DFT results

1. Cl3I9Nb4 [#1]: HSE calculated smallest direct gap 1.28 eV